DFT results

| crystal | symmetry | system | functional | remark | result | measured |
|---|---|---|---|---|---|---|
| GeSiO4 | P2 | on the lattice of SnSiO4 | HSE06@PBE | - | theoretical E_gap 5.83 eV | - |
| Cd4Zn2S5Te | P3m1 | at 1 GPa | GGA-PBE | - | atomic volume 25.1 Å³/atom | - |
| TiNbO4 | I-4m2 | +1.2% biaxial strain in the (001) plane | CHGNet 0.3.0 (machine-learned potential) | - | strain energy E_s 2.077 meV per atom; average of the two in-plane principal stresses (tension taken as positive) 2.246 GPa | - |
| SnTiBa₂O₆ | Pmm2, orthorhombic | under uniaxial strain of -1.6% in the [001] direction | GGA-PBE | - | average electron effective mass 0.34 m_e | - |
| InNiLi₂F₇ | Imma, orthorhombic | - | PBE+U | - | largest local magnetic moment (spin contribution) 1.830 μ_B | - |
| AuGa2 | Fm-3m | - | r²SCAN+D3(BJ) | - | density of electronic states g(E) within roughly 0.2 eV on either side of the Fermi level 0.285 states/eV per atom; mean carrier speed at the Fermi energy 11.64 10⁵ m/s | - |
| Zn₅Ag₅Sr₂ | P6mm, hexagonal | biaxially strained by +1.5% in the (0001) plane | GGA-PBE | - | average of the two in-plane principal stresses (tension taken as positive) 1.280 GPa | - |
| ScInN2 | R-3m | +1.2% biaxial strain in the (0001) plane | PET-OMAD-S (machine-learned potential) | - | strain energy E_s 4.277 meV per atom; average of the two in-plane principal stresses (tension taken as positive) 4.748 GPa | - |
| ordered ZrS₀.₅Se₀.₅Te | P3m1, trigonal | - | LDA | - | density of electronic states g(E) within roughly 0.2 eV on either side of the Fermi level 0.221 states/eV per atom | - |
| NbZrN₂ | P-6m2, hexagonal | biaxially strained by +1.5% in the (0001) plane | GGA-PBE | - | atomic volume 11.6 Å³/atom | - |
| Sr2ZrNbO6 | P4/mmm | - | GGA-PBE | - | formation energy -3.01 eV/atom | - |
| Al₃Hf₃C₅ | P6₃/mmc, hexagonal | biaxially strained by +1% in the (0001) plane | GGA-PBEsol | - | density of electronic states g(E) within roughly 0.4 eV on either side of the Fermi level 0.085 states/eV per atom; strain energy E_s 3.702 meV per atom; average of the two in-plane principal stresses (tension taken as positive) 4.980 GPa | - |
| CSi₃ | P3m1, trigonal | under uniaxial strain of -1.2% in the [0001] direction | PET-OMAD-S (machine-learned potential) | - | atomic volume 14.4 Å³/atom | - |
| lanthanum hexaboride | Pm-3m, cubic | at 7.5 gigapascals | GGA-PBEsol | without LO-TO splitting | highest-frequency Γ mode without LO–TO splitting 1364 cm⁻¹ | LaB6 (Pm-3m) at ambient pressure: highest zone-centre phonon = 1256 cm⁻¹ (single crystal, A1g mode, highest of the Raman-active modes, Raman scattering) |
| ordered Cd₂In₀.₅Ga₀.₅O₃ | P2/m, monoclinic | - | GGA-PBE | - | atomic volume 13.5 Å³/atom | - |
| indium selenide bromide | Pnma, orthorhombic | - | MACE-MPA-0+D3(BJ) (machine-learned potential) | - | atomic volume 30.5 Å³/atom | - |
| Pb₃SiGe₄ | P3m1, trigonal | - | GGA-PBEsol | - | cell parameter a 4.317 angstrom; c lattice constant 14.22 angstrom; density 6.803 g/cm^3; mean distance to the closest neighbouring atom 2.569 angstrom; d_min(Ge–first shell) 2.444 angstrom; longest Ge–neighbour distance in the first coordination sphere 2.689 angstrom | - |
| ordered Al₀.₅Ga₀.₅PS₄ | C2, monoclinic | - | GGA-PBEsol | - | average electron effective mass 0.75 m_e | - |
| magnesium hafnate | Cm, monoclinic | - | LDA | - | average electron effective mass 1.56 m_e | - |
| Sc₂LaS₄I | P4/mmm, tetragonal | uniaxial strain ∥ [100]: -3%, transverse dimensions constant | HSE03 | - | theoretical E_gap 1.28 eV | - |
| Al₂InP₃ | I-4m2, tetragonal | fixed InAl₂As₃ cell | PBE0@PBE | - | theoretical E_gap 2.76 eV | - |
| NiFeGe₂ | Pmc2₁, orthorhombic | biaxially strained by -2.25% in the (001) plane | rSCAN | - | density of electronic states g(E) within roughly 0.2 eV on either side of the Fermi level 0.520 states/eV per atom; spin polarization near the Fermi level -48.55 %; largest local magnetic moment (spin contribution) 1.926 μ_B | - |
| vacancy-ordered double perovskite rubidium hexabromoplatinate | - | fixed Rb₂SeBr₆ cell | HSE06@PBE | - | theoretical lowest direct band-gap energy E_dir 2.367 eV | - |
| RuWO₄ | Cmmm, orthorhombic | biaxially strained by -2.25% in the (100) plane | GGA-PBE | - | theoretical E_gap 0.00 eV | - |